DFT results

Calculations on a sheet of HfSTe (-0.5% biaxial strain in its plane) with PBE yield a nearest-neighbor distance averaged over all atoms of 2.661 Å, a thickness between the outermost atoms of 3.211 Å, a shortest bond length from Te to its first coordination sphere of 2.901 Å and a longest Te–neighbour distance in the first coordination sphere of 2.901 Å.